Simulation summary

Q: What does GGA-PBEsol give for the band of the symmetric C-H stretch of CH3 bonded to Si (3 modes per cell) at the reacting site after the step SiMe3(NMe2) → SiMe3* + NMe2* on clean α-quartz SiO2(0001), its surface capped by siloxane (Si-O-Si) bridges (cell area 1.4 nm²) (remark: not checked against measurements; the product may have lower forms)?
A: The out-of-plane IR intensity per cell is 3.5 km/mol.